r2SCAN+rVV10 predicts that Sn4(CO3)I6·H2O (No. 11) has a net magnetic moment of 0.0 μB/atom. r2SCAN+rVV10 gives Na2AuSb2 (Cmcm) a net magnetic moment of 0.0 μB/atom. r2SCAN gives LiIr2Zn4 (No. 139) a net magnetic moment of 0.0 μB/atom. HSE06 gives LiGeBO4 (No. 82) a net magnetic moment of 0.0 μB/atom. r2SCAN+rVV10 predicts that BaZn(CO3)2 (No. 148) has a net magnetic moment of 0.0 μB/atom. r2SCAN+rVV10 gives Hf4PtAg (No. 123) a net magnetic moment of 0.0 μB/atom. r2SCAN gives AgAuO2 (No. 14) a net magnetic moment of 0.0 μB/atom. HSE06 predicts that Zn2SnSiP4 (No. 82) has a net magnetic moment of 0.0 μB/atom. r2SCAN predicts that Sc3FeSi3 (C2/m) has a net magnetic moment of 0.0 μB/atom. rev-vdW-DF2 gives Ta2Te (No. 129) a net magnetic moment of 0.0 μB/atom. r2SCAN gives ScTi7Nb8C16 (No. 2) a net magnetic moment of 0.0 μB/atom. PBEsol gives Ir3Te8 (R-3) a net magnetic moment of 0.0 μB/atom. r2SCAN gives lithium tetracyanoborate (LiBC4N4) (No. 215) a net magnetic moment of 0.0 μB/atom. r2SCAN predicts that Cu5Au3 (No. 65) has a net magnetic moment of 0.0 μB/atom. r2SCAN+rVV10 gives PtGaSn (No. 216) a net magnetic moment of 0.0 μB/atom. r2SCAN predicts that Hg2CdSe3 (Cc) has a net magnetic moment of 0.0 μB/atom. r2SCAN+rVV10 gives dolomite-type MgSn(BO3)2 a net magnetic moment of 0.0 μB/atom. r2SCAN predicts that AgCdVO4 (No. 62) has a net magnetic moment of 0.0 μB/atom. PBEsol gives hexagonal PtSn a net magnetic moment of 0.0 μB/atom. r2SCAN+rVV10 predicts that Ca2TiO4 (No. 139) has a net magnetic moment of 0.0 μB/atom. r2SCAN predicts that Sr4Pt (No. 64) has a net magnetic moment of 0.0 μB/atom. HSE06 predicts that Ca5P8 (No. 12) has a net magnetic moment of 0.0 μB/atom. r2SCAN gives CoIr (P-6m2) a net magnetic moment of 1.3 μB/atom. HSEsol gives Ca2ZnN2 (No. 139) a net magnetic moment of 0.0 μB/atom.